First-principles data

At the GGA-PBEsol level, CsScSeTe [R3m] shows a cell volume per atom of 31.1 Å³ per atom.
According to r²SCAN+D3(BJ)-ATM, zinc-blende aluminum phosphide (under uniaxial strain of +1.2% in the [111] direction) has a total (electronic + ionic) dielectric constant of 9.5. Experimentally, unstrained AlP (zincblende, F-43m) has a static permittivity of 9.8.
At the GGA-PBEsol level, VBiO5 [C2/c] (remark: without LO-TO splitting) shows a highest-frequency Γ mode without LO–TO splitting of 881 cm⁻¹.
According to PET-OMAD-S (machine-learned potential), Lu3GeS2 [P-3m1] has a formation energy of -1.51 eV/atom.